Computed values

compound & case & functional & remark & result \\
\hline
amorphous InGaZnO4 & In atom (bonded to 5 O at 2.04 to 2.33 Å), pristine, quenched model 3 & r2SCAN & such values missed their lab check, which had only other elements; a learned potential made the glass; the sign means little, as η is near 1 & ¹¹⁵In NQCC (C_Q) 233 MHz; EFG asymmetry parameter η 0.90 \\
In-Ga-Zn oxide (amorphous, 2:1:2 metal atomic ratio) & In atom (bonded to 6 O; 2.64 Å from the defect) at interstitial H (charge -1; as a hydroxyl; nearest metals In at 2.6 Å, In at 2.6 Å, Zn at 2.7 Å, Zn at 2.8 Å and Zn at 3.0 Å) & r2SCAN & such values missed their lab check, which had only other elements; a learned potential made the glass; it may ionize in a larger cell; metals trap two of the electrons, and in HSE06 such forms are almost never as stable as charge +1; includes a lasting rearrangement of the glass & ¹¹⁵In NQCC (C_Q) 107 MHz; EFG asymmetry parameter η 0.86 \\
amorphous InGaO_x (In/Ga = 2/1) & In atom (bonded to 6 O; 2.57 Å from the defect) at interstitial H (charge -1; as a hydroxyl; nearest metals Ga at 2.4 Å, In at 2.6 Å, In at 2.6 Å, Ga at 2.8 Å and In at 2.9 Å) & r2SCAN & such values missed their lab check, which had only other elements; a learned potential made the glass; metals trap two of the electrons, and in HSE06 such forms are almost never as stable as charge +1 & ¹¹⁵In NQCC (C_Q) -88 MHz; EFG asymmetry parameter η 0.60 \\
amorphous In-Zn oxide (In:Zn = 1:1) & In atom (bonded to 5 O; 3.23 Å from the defect) at an O vacancy holding two H (charge +2; as one H on metal and a hydroxyl; the missing O was bonded to 2 In and 1 Zn; nearest metals Zn at 1.9 Å, In at 2.0 Å, In at 2.3 Å, In at 3.2 Å and In at 3.4 Å) & HSE06 on r2SCAN geometries & such values missed their lab check, which had only other elements; a learned potential made the glass; the sign means little, as η is near 1 & ¹¹⁵In NQCC (C_Q) 272 MHz \\
In-Ga-Zn oxide (amorphous, 5:1:3 metal atomic ratio) & In atom (bonded to 6 O at 2.04 to 2.48 Å), pristine, quenched model 4 & r2SCAN & such values missed their lab check, which had only other elements; a learned potential made the glass; the sign means little, as η is near 1 & ¹¹⁵In NQCC (C_Q) -334 MHz; EFG asymmetry parameter η 0.93 \\
amorphous In-Ga-Zn oxide (In:Ga:Zn = 2:2:1) & In atom (bonded to 5 O at 2.02 to 2.44 Å), defect-free, quenched sample 8 & LAK on r2SCAN geometries & such values missed their lab check, which had only other elements; a learned potential made the glass & ¹¹⁵In NQCC (C_Q) -336 MHz \\
In-Ga-Zn oxide (amorphous, 2:1:3 metal atomic ratio) & In atom (bonded to 6 O; 3.78 Å from the defect) at interstitial H (charge -1; as a hydroxyl; nearest metals In at 2.5 Å, Zn at 2.7 Å, In at 2.8 Å, In at 2.8 Å and In at 3.1 Å) & HSE06 on r2SCAN geometries & such values missed their lab check, which had only other elements; a learned potential made the glass; it may ionize in a larger cell; metals trap two of the electrons, and in HSE06 such forms are almost never as stable as charge +1; includes a lasting rearrangement of the glass & ¹¹⁵In NQCC (C_Q) -185 MHz \\
In-Ga-Zn oxide (amorphous, 3:1:1 metal atomic ratio) & In atom (bonded to 7 O; to 5 O without the defect; 3.30 Å from the defect) at interstitial H (charge -1; as a hydroxyl; nearest metals Ga at 2.5 Å, In at 2.7 Å, In at 3.0 Å, In at 3.0 Å and In at 3.3 Å) & HSE06 on r2SCAN geometries & such values missed their lab check, which had only other elements; a learned potential made the glass; it may ionize in a larger cell; metals trap two of the electrons, and in HSE06 such forms are almost never as stable as charge +1; includes a lasting rearrangement of the glass; the sign means little, as η is near 1 & ¹¹⁵In NQCC (C_Q) -242 MHz \\
amorphous In2O3 & In atom (bonded to 5 O at 2.05 to 2.22 Å), pristine, quenched model 2 & HSE06 on r2SCAN geometries & such values missed their lab check, which had only other elements; a learned potential made the glass & ¹¹⁵In NQCC (C_Q) 360 MHz \\
In-Ga-Zn oxide (amorphous, 4:2:3 metal atomic ratio) & In atom (bonded to 5 O; 3.97 Å from the defect) at an O vacancy holding one H (charge -1; as H on metal; the missing O was bonded to 3 In; nearest metals In at 1.7 Å, In at 2.1 Å, In at 2.3 Å, Ga at 3.0 Å and Zn at 3.1 Å) & r2SCAN & such values missed their lab check, which had only other elements; a learned potential made the glass; it may ionize in a larger cell; metals trap two of the electrons, and in HSE06 such forms are almost never as stable as charge +1 & ¹¹⁵In NQCC (C_Q) -262 MHz; EFG asymmetry parameter η 0.69 \\
In-Ga-Zn oxide (amorphous, 3:1:2 metal atomic ratio) & In atom (neighbours O at 2.07, 2.08, 2.16, 2.41 and 2.61 Å; H at 1.92 Å; nearest metal Zn at 3.24 Å; 1.92 Å from the defect) at an O vacancy holding one H (charge +1; as H on metal; the missing O was bonded to 3 In; nearest metals In at 2.0 Å, In at 2.0 Å, In at 2.2 Å, Ga at 3.5 Å and Zn at 3.7 Å) & r2SCAN & such values missed their lab check, which had only other elements; a learned potential made the glass; the sign means little, as η is near 1 & ¹¹⁵In NQCC (C_Q) -137 MHz; EFG asymmetry parameter η 0.90 \\
In-Ga-Zn oxide (amorphous, 1:1:2 metal atomic ratio) & In atom (bonded to 5 O; 2.73 Å from the defect) at interstitial H (charge +1; as a hydroxyl; nearest metals Ga at 2.5 Å, Zn at 2.6 Å, Zn at 2.6 Å, Ga at 2.7 Å and In at 2.7 Å) & r2SCAN & such values missed their lab check, which had only other elements; a learned potential made the glass; the sign means little, as η is near 1 & ¹¹⁵In NQCC (C_Q) 210 MHz; EFG asymmetry parameter η 0.91 \\
amorphous InGaO_x (In/Ga = 1/2) & In atom (bonded to 5 O at 2.02 to 2.18 Å), pristine, quenched model 1 & HSE06 on r2SCAN geometries & such values missed their lab check, which had only other elements; a learned potential made the glass & ¹¹⁵In NQCC (C_Q) 179 MHz \\
In-Ga-Zn oxide (amorphous, 10:1:1 metal atomic ratio) & In atom (bonded to 4 O at 2.01 to 2.06 Å), pristine, quenched model 4 & HSE06 on r2SCAN geometries & such values missed their lab check, which had only other elements; a learned potential made the glass; the sign means little, as η is near 1 & ¹¹⁵In NQCC (C_Q) 92 MHz \\
amorphous In-Ga-Zn oxide (In:Ga:Zn = 5:1:6) & In atom (bonded to 5 O at 2.07 to 2.19 Å), defect-free, quenched sample 3 & r2SCAN & such values missed their lab check, which had only other elements; a learned potential made the glass & ¹¹⁵In NQCC (C_Q) 153 MHz; EFG asymmetry parameter η 0.65 \\
In-Ga-Zn oxide (amorphous, 2:1:1 metal atomic ratio) & In atom (bonded to 6 O; to 5 O without the defect; 3.63 Å from the defect) at an O vacancy holding one H (charge +1; as H on metal; the missing O was bonded to 1 In, 1 Ga and 1 Zn; nearest metals Ga at 1.7 Å, Zn at 2.1 Å, In at 2.1 Å, In at 3.6 Å and In at 3.8 Å) & LAK on r2SCAN geometries & such values missed their lab check, which had only other elements; a learned potential made the glass & ¹¹⁵In NQCC (C_Q) 258 MHz \\